First-principles data

With r2SCAN, we obtain for Co1 Pd1 Pt2 [R3̄m] a size of the Pd NMR quadrupolar coupling CQ of 30.8 MHz and a highest Pd NQR frequency of 9.23 MHz. Calculations on As1 P3 Se4 Y8 [R3̄m] with r2SCAN yield an average volume of yttrium atoms by Bader partitioning of 15.6 Å3, an average volume of arsenic atoms by Bader partitioning of 32.4 Å3, an average volume of phosphorus atoms by Bader partitioning of 30.8 Å3 and an average volume of selenium atoms by Bader partitioning of 32.4 Å3. With r2SCAN, we obtain for Mg1 Pd1 S12 Ti6 [C2/m] a Fermi-level density of states of 0.47 per eV per atom. Calculations on Gd1 K1 O8 S2 [P1̄] with r2SCAN yield a mh* (2° from b) of 3.2 m_0 and a mh* at 9° from [101] of 23 m_0.